First-principles data

Within DFT (r2SCAN), an O_N center (next to 3 Hf and 3 V) in Hf2TiVN4 (R-3m, no. 166) (O doping level: 25%) (remark: doubtful: the run may have ended in a false, metastable or unconverged electronic or spin state) is found to have an electronic density of states near the Fermi level (within about 0.4 eV) of 0.504 states/eV per atom, a net spin magnetization integrated over the cell of 0.001 μ_B and a largest atomic spin magnetic moment of 0.000 μ_B. the (0 1 0) Ba5ZnIn2 surface (Pbam, no. 55) (t_film = 14.1 Å) was studied in DFT (r2SCAN), where its average nearest-neighbor distance equals 3.512 Å, its film thickness (nucleus to nucleus) equals 13.68 Å and its smallest interatomic separation equals 3.366 Å.